{"compound": "three-step thermal Rh ALD on Rh(111) with (ethylcyclopentadienyl)(1,5-cyclooctadiene)rhodium(I) first, NH3 second and H2 last", "system": "doses: 10 Pa for 2 s then 100 Pa for 10 s then 100 Pa for 10 s, with 5 s purges, cod: 1,5-cyclooctadiene", "method": "a mean-field microkinetic model on optB88-vdW//rev-vdW-DF2 (worse than guessing on published processes)", "remark": "this model missed its lab check; the model has no sink for the precursor's carbon, so any that stays limits growth; no growth of Rh; that may be false, as this functional puts deposition too far uphill", "net Rh growth per cycle at 100 °C [atoms/nm²]": 0.00}
{"compound": "thermal ALD of RhSi on Si-terminated MnP-type RhSi(011) (axes b < a < c) from Rh(acac)(CO)2, then SiH3N(CH3)2", "system": "doses: 10 Pa for 2 s then 100 Pa for 10 s, with 5 s purges, acac: acetylacetonate", "method": "a mean-field microkinetic model on rev-vdW-DF2 (worse than guessing on published processes)", "remark": "this model missed its lab check; growth from the precursor alone may be false; the precursor already loosens a ligand as it lands; the model has no sink for the precursor's carbon, so any that stays limits growth; saturation is unsure, as dense layers rebuild the surface; self-limited growth, with solid SiO2 favoured", "net Rh growth per cycle at 400 °C [atoms/nm²]": 1.3, "net Si growth per cycle at 400 °C [atoms/nm²]": 1.8}